Calculated properties

Formula & Space group & Case & Functional & N(E) within ~0.4 eV of E$_{F}$ [states/eV per atom] \\
\hline
Pt1 Se2 Te2 Zr1 & P3m1 & - & LDA & 0.251 \\
Ir5 Ta4 & I4/mmm & Cu substituting for Ir (Cu$_{\mathrm{Ir}}$) (next to 6 Ir and 6 Ta), 1/15 substitution & r2SCAN & 0.629 \\